{"compound": "a single Au adatom on Au(111)", "method": "transition-state theory on RPBE with r2SCAN+rVV10's prefactor", "remark": "the same calculation in r2SCAN+rVV10 missed its lab check on barriers", "site-to-site jump frequency per path along the easiest direction at 25 °C [s⁻¹]": 1.5e+10, "site-to-site jump frequency per path along the easiest direction at 100 °C [s⁻¹]": 3.8e+10}
{"compound": "the reaction Mo(PhEt)2* → Mo(PhEt)* + PhEt* on Mo(110)", "system": "PhEt: ethylbenzene", "method": "harmonic transition-state theory on optB88-vdW//rev-vdW-DF2", "remark": "the same calculation in rev-vdW-DF2 missed its lab check on barriers; the path may rise further; only an estimate, as no saddle converged", "decadic logarithm of the forward rate coefficient in s⁻¹ at 200 °C": 1.4, "decadic logarithm of the forward rate coefficient in s⁻¹ at 300 °C": 3.3, "decadic logarithm of the forward rate coefficient in s⁻¹ at 400 °C": 4.6, "lg(k_rev/s⁻¹) at 300 °C, site-normalised, unit coverages": -25.6, "log10 γ at 300 °C, γ = reaction probability per gas-surface collision": 0.0}
{"compound": "a free-standing (111) film of 5 cation layers cut from cubic P-43m ZrO2", "system": "in-plane lattice relaxed, with areas as cut, bare, held to its symmetry", "method": "r2SCAN on r2SCAN+rVV10 geometries", "remark": "not checked against measurements", "energy of the parent bulk crystal relative to the bulk monoclinic (P21/c) phase [meV per cation]": 112.2}
{"compound": "MeNH2 adsorbed on Si(111), with one H on each top Si atom", "system": "coverage 0.87 × 10¹⁴ cm⁻², molecular state", "method": "r2SCAN+rVV10", "Bader net charge on the adsorbed molecule or its fragments [e]": 0.01, "vacuum level shift upon adsorption [eV]": -0.41}
{"compound": "the gas-phase reaction Ir(iPr-fmd)3 → Ir(iPr-fmd)2 + iPr-fmd", "system": "iPr-fmd: N,N'-diisopropylformamidinato", "method": "PBE0-D3(BJ)", "closest Ir···N distance to the leaving ligand in the undissociated reactant [Å]": 2.076, "longest Ir-N contact to the leaving ligand before dissociation, in the reactant [Å]": 2.094, "total Mayer-Wiberg bond order to the leaving ligand": 0.92, "Bader charge of the leaving ligand in the reactant [e]": -0.44, "unrelaxed electronic dissociation energy [kJ mol⁻¹]": 524}
{"compound": "Ir", "space_group": "Fm-3m", "system": "Cr substituting for Ir at the unstable stacking fault for 1/6[11-2] slip on (111)", "method": "DFT-r2SCAN", "net atomic charge of Cr from Bader analysis, site nearest the fault plane [e]": 1.12, "nearest-neighbour distance of Cr at the site closest to the fault plane [Å]": 2.662, "net atomic charge of Cr from Bader analysis, far from the fault [e]": 1.13, "shortest interatomic distance to Cr at a site far from the fault [Å]": 2.694, "defect relaxation volume away from the fault, in the bulk-like region [Å^3]": -1.5}
{"compound": "amorphous SiO2 surface bearing 4.1 OH groups per nm²", "system": "reaction O-H* + MoCp2H2 → O-MoH(C5H5)2* + H2 (MoCp2H2 = bis(cyclopentadienyl)dihydridomolybdenum), surface cell area 1.45 nm²", "method": "r2SCAN+rVV10", "remark": "one patch of a glass that a learned potential made; the reference surface relaxed to a lower form; the slab has a lower form; the surface rearranged as it relaxed", "d(Mo–O) of the new bond in the product [Å]": 2.18}
{"compound": "otherwise clean silicon (001)-(2×1) surface whose top atomic layer is germanium", "system": "reaction SnH2* → Sn* + H2(g) (elimination from an adsorbed fragment; the group's H leaves with one of its own H atoms) bridging neighbouring atoms of two dimers in one row (Ge and Ge), 2.36 nm² supercell", "method": "HSE06-D3(BJ)//r2SCAN+rVV10", "remark": "not checked against measurements; the surface rearranged as it relaxed", "desorption energy of the gas-phase product [eV]": 0.12}
{"compound": "TiSi2", "space_group": "Fddd", "system": "C54, lattice parameters b < a < c, under purely uniaxial tensile stress in the [101] direction", "method": "DFT-PBEsol", "remark": "not checked against measurements", "engineering strain corresponding to the ideal tensile strength [%]": 15.8}
{"compound": "CH3C(C)CH adsorbed on Ru(0001) precovered with 2.0 CN per nm²", "system": "1.02 nm² cell", "method": "r2SCAN+rVV10//rev-vdW-DF2", "remark": "the same calculation in rev-vdW-DF2 missed its lab check on clean surfaces", "energy of formation from CH4(g) and H2(g) [eV]": 3.25, "change in E_ads with respect to the pristine surface (positive = less strongly bound) [eV]": 0.04}
{"compound": "3-hexyne adsorbed on β-Si3N4(0001) with 6.0 F and 6.0 NH per nm²", "system": "coverage 0.67 per nm², intact", "method": "r2SCAN+rVV10", "Bader net charge on the adsorbed molecule or its fragments [e]": 0.04, "vacuum level shift upon adsorption [eV]": -0.09}
{"compound": "H atom in an interstitial position near the boundary between monoclinic HfO2(001) and amorphous SiO2", "system": "at a depth of 2.3 Å from interface 2 in m-HfO2, coordination 1 O at q = +1, 2 Hf at q = -1", "method": "HISS", "remark": "one site in one model; its depth differs with its charge; the same calculation in HSE06 missed its lab check", "U_eff (q = 0) [eV]": -4.40}